DFT results

Calculations on HfPt2NiSi4 (Pm) with HSE03 yield a mean density of states in a window of roughly ±0.4 eV centred on E$_F$ of 0.273 states/eV per atom.

With optB88-vdW, we obtain for Cu3AlS4 (I-42m) a mean density of states in a window of roughly ±0.4 eV centred on E$_F$ of 0.598 states/eV per atom.

With DFT-LDA, we obtain for Ti2HfSnS8 (P-1) a mean density of states in a window of roughly ±0.4 eV centred on E$_F$ of 0.199 states/eV per atom.

Calculations on a neutral vacant tellurium site (Va$_{Te}$) (site 2 of 3) in orthorhombic Ag$_3$SiTe$_4$ (Pmn2$_1$) (32-atom cell) with DFT (PBEsol) yield a mean density of states in a window of roughly ±0.4 eV centred on E$_F$ of 0.400 states/eV per atom.

Calculations on rhenium incorporated on the platinum sublattice (Re$_{Pt}$) in L12 Pt$_3$Ag (1 in 24) with DFT-LDA yield a mean density of states in a window of roughly ±0.4 eV centred on E$_F$ of 0.876 states/eV per atom.

Calculations on a neutral vacant copper site (Va$_{Cu}$) (6-fold site) in triclinic Zr$_2$Cu$_2$P$_3$ (P$\bar{1}$) (28-atom cell) with DFT-LDA yield a mean density of states in a window of roughly ±0.4 eV centred on E$_F$ of 0.363 states/eV per atom.

With DFT (r2SCAN), we obtain for neutral antisite hafnium on the zirconium sublattice (Hf$_{Zr}$) in cubic HfZrNi$_4$ (F$\bar{4}$3m) (24-atom cell) a mean density of states in a window of roughly ±0.4 eV centred on E$_F$ of 0.776 states/eV per atom.

Calculations on a neutral P vacancy (next to 5 Re) in Re3P4 (P-1) (35-atom cell) with DFT (r2SCAN) yield a mean density of states in a window of roughly ±0.4 eV centred on E$_F$ of 0.412 states/eV per atom.

With r2SCAN+SOC, we obtain for aluminum incorporated on the zinc sublattice (Al$_{Zn}$) in trigonal Zr$_3$IrRhAuZn$_3$ (P3) (1 in 9) a mean density of states in a window of roughly ±0.4 eV centred on E$_F$ of 0.564 states/eV per atom.

With optPBE-vdW, we obtain for a neutral vacant chromium site (Va$_{Cr}$) in trigonal Ti$_2$CrN$_3$ (P$\bar{3}$m1) (48-atom cell) a mean density of states in a window of roughly ±0.4 eV centred on E$_F$ of 0.395 states/eV per atom, a DOS spin polarization near E$_F$ of -4.80 %, a net spin magnetisation per cell of 15.51 Bohr magnetons and a maximum site-projected spin moment of 2.386 Bohr magnetons.

Calculations on manganese incorporated on the titanium sublattice (Mn$_{Ti}$) in rhombohedral Cr$_2$TiTa$_2$C$_5$ (R3m) (1 in 4) with MS-PBEl (remark: not the ground state) yield a mean density of states in a window of roughly ±0.4 eV centred on E$_F$ of 0.333 states/eV per atom, a DOS spin polarization near E$_F$ of 27.77 %, a net spin magnetisation per cell of 20.25 Bohr magnetons and a maximum site-projected spin moment of 2.750 Bohr magnetons.

Calculations on trigonal PtSeTe (P$\bar{3}$m1) with N12 yield a mean density of states in a window of roughly ±0.4 eV centred on E$_F$ of 0.363 states/eV per atom.

With hybrid DFT (HSE06), we obtain for rhombohedral Au$_5$Sn (R32) a mean density of states in a window of roughly ±0.4 eV centred on E$_F$ of 0.222 states/eV per atom.

Calculations on MgPt6Sn (P4/mmm) with hybrid DFT (HSE06) yield a mean density of states in a window of roughly ±0.4 eV centred on E$_F$ of 0.500 states/eV per atom.

With DFT-LDA, we obtain for hexagonal ZrNi$_3$Ge$_2$ (P6$_3$/mmc) a mean density of states in a window of roughly ±0.4 eV centred on E$_F$ of 0.640 states/eV per atom.

Calculations on a neutral Cu vacancy in HfCu2Al (P63/mmc) (32-atom cell) with r2SCAN+D3(BJ)-ATM yield a mean density of states in a window of roughly ±0.4 eV centred on E$_F$ of 0.372 states/eV per atom.

With DFT (r2SCAN), we obtain for a neutral Ta-on-Hf antisite (site 3 of 3) in Hf3Zr2TaN6 (P3m1) (48-atom cell) a mean density of states in a window of roughly ±0.4 eV centred on E$_F$ of 0.268 states/eV per atom.

With hybrid DFT (HSE06), we obtain for monoclinic Ga$_4$N$_2$PAs (Cm) a mean density of states in a window of roughly ±0.4 eV centred on E$_F$ of 0.064 states/eV per atom.

With hybrid DFT (HSE06), we obtain for Cu substituting for Pt (next to 1 Ge, 6 Pt and 3 Si) in Pt10GeSi4 (C2/m) (10% Cu) a mean density of states in a window of roughly ±0.4 eV centred on E$_F$ of 0.218 states/eV per atom.

Calculations on a neutral vacant platinum site (Va$_{Pt}$) in monoclinic Ba$_4$PtPdBr$_2$ (P2/m) (32-atom cell) with hybrid DFT (HSE06) yield a mean density of states in a window of roughly ±0.4 eV centred on E$_F$ of 0.497 states/eV per atom.

Calculations on cubic TiAuZn$_2$ (Fm$\bar{3}$m) with DFT (r2SCAN) yield a mean density of states in a window of roughly ±0.4 eV centred on E$_F$ of 0.749 states/eV per atom.

With DFT (PBEsol), we obtain for a neutral vacant lanthanum site (Va$_{La}$) in monoclinic MgLaCu$_2$Si$_2$ (C2/m) (24-atom cell) (remark: doubtful: it relaxed to a cell whose proportions differ from the given one's by over 8%) a mean density of states in a window of roughly ±0.4 eV centred on E$_F$ of 0.375 states/eV per atom.

With DFT-LDA, we obtain for rhombohedral Ti$_5$Mo$_2$C$_7$ (R$\bar{3}$m) a mean density of states in a window of roughly ±0.4 eV centred on E$_F$ of 0.299 states/eV per atom.

Calculations on iron incorporated on the cobalt sublattice (Fe$_{Co}$) (next to 2 Co, 4 Cr and 6 Hf) in orthorhombic HfCrCo (Amm2) (1 in 12) with DFT (PBEsol) yield a mean density of states in a window of roughly ±0.4 eV centred on E$_F$ of 1.107 states/eV per atom.